{"formula": "orthorhombic LuO3V", "sg": "Pnma", "xc": "r2SCAN+U", "bulk modulus K [GPa]": 204}